{"formula": "cesium niobate", "sg": "P2_1/c", "xc": "r2SCAN", "mean Bader charge (Cs) [e]": 0.88, "mean Bader charge (Nb) [e]": 2.79, "mean Bader charge (O) [e]": -1.22}
{"formula": "HgNp(PO4)2", "sg": "C2/m", "xc": "r2SCAN+U", "mean Bader charge (Hg) [e]": 1.19, "mean Bader charge (Np) [e]": 2.74, "mean Bader charge (P) [e]": 3.89, "mean Bader charge (O) [e]": -1.46}